Calculated properties

HfZrCu [P4/nmm] was studied in DFT-r2SCAN, where its density equals 9.754 g/cm³, its mean distance to the nearest neighbour equals 2.829 Å, its lattice constant a equals 3.186 Å, its lattice constant c equals 11.18 Å and its mean distance from the Zr site to its 14 nearest neighbours equals 3.159 Å.
Within DFT-r2SCAN, MnCd₃O₄ [Pmmm] (remark: not the ground state) is found to have a density of 7.558 g/cm³, a mean distance to the nearest neighbour of 2.284 Å, a lattice constant a of 3.273 Å, a lattice constant b of 4.656 Å, a lattice constant c of 6.578 Å and a mean distance from the Mn site to its 6 nearest neighbours of 2.266 Å.
CaPt3ZnAl [P2/m] was studied in DFT-r2SCAN, where its density equals 11.31 g/cm³, its mean distance to the nearest neighbour equals 2.635 Å, its lattice constant a equals 5.297 Å, its lattice constant b equals 4.234 Å, its lattice constant c equals 5.308 Å and its β of the conventional cell equals 117.7 °.
Within DFT-r2SCAN, Mg₆AgGa₂ [P6̄2m] is found to have a density of 3.706 g/cm³, a mean distance to the nearest neighbour of 2.857 Å and a mean distance from the Ag site to its 11 nearest neighbours of 2.918 Å.